Computed values

NO2 in P1, no spin by r2SCAN+rVV10 → shear modulus 6.5 GPa, Young's modulus 16.8 GPa
V5Al2C3 in R-3m by r²SCAN → shear modulus 152 GPa, Young's modulus 365 GPa